According to PET-OMat-S (machine-learned potential), Ti6BSnSi [P-6] (remark: without LO-TO splitting) has a highest zone-center phonon frequency of 554 cm⁻¹.